{"compound": "LaInO3", "space_group": "P63/mmc", "system": "+1.2% biaxial strain in the (0001) plane", "method": "r²SCAN", "energy relative to the unstrained cell [meV/atom]": 2.415, "mean in-plane stress, positive in tension [GPa]": 2.192}
{"compound": "B2NP", "space_group": "Pmc21", "system": "+3.6% biaxial strain in the (001) plane, other dimensions held", "method": "LDA", "energy relative to the unstrained cell [meV/atom]": 40.98, "mean in-plane stress, positive in tension [GPa]": 20.15}
{"compound": "Ca3Tl3SeS2Cl3", "space_group": "Cm", "system": "-1% uniaxial strain along [100]", "method": "r2SCAN+rVV10", "energy relative to the unstrained cell [meV/atom]": 0.387, "uniaxial stress, positive in tension [GPa]": -0.439}
{"compound": "B2S3", "space_group": "Cmc21", "system": "+1% uniaxial strain along [100], other dimensions held", "method": "LDA", "energy relative to the unstrained cell [meV/atom]": 0.709, "uniaxial stress, positive in tension [GPa]": 1.799}
{"compound": "SrPbSn2O6", "space_group": "R3", "system": "+0.8% uniaxial strain along [0001]", "method": "PBEsol", "energy relative to the unstrained cell [meV/atom]": 0.207, "uniaxial stress, positive in tension [GPa]": 0.552}
{"compound": "BeZnSTe", "space_group": "R3m", "system": "+0.8% uniaxial strain along [0001]", "method": "LDA", "energy relative to the unstrained cell [meV/atom]": 0.500, "uniaxial stress, positive in tension [GPa]": 1.034}
{"compound": "ZrS2", "space_group": "R-3m", "system": "+1% biaxial strain in the (0001) plane, other dimensions held", "method": "rVV10", "energy relative to the unstrained cell [meV/atom]": 2.255, "mean in-plane stress, positive in tension [GPa]": 1.522}
{"compound": "Cu2HgSiSeTe3", "space_group": "Cm", "system": "-3.6% uniaxial strain along [100]", "method": "r²SCAN", "energy relative to the unstrained cell [meV/atom]": 6.868, "uniaxial stress, positive in tension [GPa]": -2.317}
{"compound": "Hf2Cr3Mn", "space_group": "R-3m", "system": "+1.2% uniaxial strain along [11-20]", "method": "PET-OMat-S (machine-learned potential)", "energy relative to the unstrained cell [meV/atom]": 1.036, "uniaxial stress, positive in tension [GPa]": 1.956}
{"compound": "delafossite YCuO2", "space_group": "R-3m", "system": "+2% biaxial strain in the (11-20) plane", "method": "WC", "energy relative to the unstrained cell [meV/atom]": 9.838, "mean in-plane stress, positive in tension [GPa]": 5.143}
{"compound": "CaPb2SnTe4", "space_group": "P2/m", "system": "-1.2% uniaxial strain along [001]", "method": "optPBE-vdW", "energy relative to the unstrained cell [meV/atom]": 0.673, "uniaxial stress, positive in tension [GPa]": -0.507}
{"compound": "AlB4N5", "space_group": "I-4", "system": "+4.5% biaxial strain in the (001) plane", "method": "TM", "energy relative to the unstrained cell [meV/atom]": 50.08, "mean in-plane stress, positive in tension [GPa]": 25.46}